[r2SCAN] 1T-niobium ditelluride: ΔHf = -0.51 eV per atom
[rev-vdW-DF2] CdPb₂O₂I₂ [C2/m]: ΔHf = -1.00 eV per atom